Computed values

[PW91] magnesium cadmium mercury sulfide (Mg₃Cd₄HgS₈) (space group Pm, #6): hole effective mass mh* harmonically averaged over directions = 0.458 m_e
[DFT (r2SCAN)] lithium bismuth niobium oxide (Li₂BiNbO₆) (space group R-3, #148), -0.5% biaxial strain parallel to (0001): hole effective mass mh* harmonically averaged over directions = 1.990 m_e
[DFT (PBE)] SrTi2SnO6 (space group P4/mmm) (remark: doubtful): hole effective mass mh* harmonically averaged over directions = 0.816 m_e
[PBEsol+D3] Tl₂Al₂SSe₃ (space group P3m1, #156): hole effective mass mh* harmonically averaged over directions = 0.190 m_e
[r2SCAN+D3(BJ)] zinc tin oxide (ZnSn₃O₄) (space group P4mm, #99): hole effective mass mh* harmonically averaged over directions = 0.856 m_e
[DFT (PBEsol)] Cs3RbPt2Cl12 (space group P-4m2) (remark: doubtful): hole effective mass mh* harmonically averaged over directions = 3.543 m_e
[rev-vdW-DF2] Al₂B₂N₃As (space group Pmm2, #25), under 2 GPa: hole effective mass mh* harmonically averaged over directions = 1.209 m_e
[rVV10] Al₄TeSeS₂ (space group P3m1, #156), under 1.5 GPa: hole effective mass mh* harmonically averaged over directions = 0.312 m_e
[DFT (PBEsol)] Cs₄Pb₃GeBr₁₂ (space group Im-3m, #229): hole effective mass mh* harmonically averaged over directions = 0.112 m_e
[GLLB-SC] Ga2PAs (space group Pm), +2.4% biaxial strain in the (010) plane, other dimensions held: hole effective mass mh* harmonically averaged over directions = 0.173 m_e
[DFT (PBE)] BST 50/50 (space group Cm, #8), shear strain of +1.8% between the [100] and [010] directions: hole effective mass mh* harmonically averaged over directions = 1.323 m_e, strain energy Es = 0.139 meV atom⁻¹, shearing stress (τ) = 0.288 GPa
[DFT (PBEsol)] SnZnS2, sheet (remark: doubtful): hole effective mass mh* harmonically averaged over directions = 0.306 m_e
[SCAN] chalcopyrite magnesium silicon nitride, uniaxial strain ∥ [001]: -1% (remark: doubtful: the differences between the cells may be largely numerical noise or rounding): hole effective mass mh* harmonically averaged over directions = 1.443 m_e
[DFT (PBEsol)] zinc manganese sulfide (ZnMnS₂) (space group R3m, #160) (remark: not the ground state; doubtful: the gap is so narrow that the bands may be inverted): hole effective mass mh* harmonically averaged over directions = 0.385 m_e
[DFT (PBEsol)] lead tin titanium oxide (Pb₂SnTiO₆) (space group Fm-3m, #225), under 4.5 GPa: hole effective mass mh* harmonically averaged over directions = 0.508 m_e
[revPBE+D3(BJ)] MgZnO2 (space group R-3m): hole effective mass mh* harmonically averaged over directions = 1.177 m_e
[DFT (r2SCAN)] Zn₃S₂Se (space group Cm, #8): hole effective mass mh* harmonically averaged over directions = 0.441 m_e
[PBE+D3(BJ)] Li2Be2AsSb (space group P-6m2): hole effective mass mh* harmonically averaged over directions = 0.316 m_e
[DFT (PBE)] tin cadmium selenide (SnCdSe₂), two-dimensional structure, +3% uniaxial strain along the shortest lattice vector: hole effective mass mh* harmonically averaged over directions = 0.699 m_e, strain energy Es = 3.351 meV atom⁻¹, uniaxial stress (tension positive) = 0.664 N/m
[GLLB-SC] ordered Ga₀.₅Al₀.₅N (space group P3m1, #156): hole effective mass mh* harmonically averaged over directions = 0.768 m_e
[DFT (PBEsol)] lead hafnium zirconium oxide (Pb₂HfZrO₆) (space group P4/mmm, #123), under 6 GPa (remark: doubtful): hole effective mass mh* harmonically averaged over directions = 0.442 m_e
[DFT-LDA] Ga2SeS (space group P3m1): hole effective mass mh* harmonically averaged over directions = 0.260 m_e
[DFT (r2SCAN)] CaHgOS (space group P63mc): hole effective mass mh* harmonically averaged over directions = 0.479 m_e
[DFT (PBEsol)] yttrium zinc gallium oxide (YZnGaO₄) (space group R3m, #160), -0.8% biaxial strain parallel to (10-10) (remark: doubtful): hole effective mass mh* harmonically averaged over directions = 1.607 m_e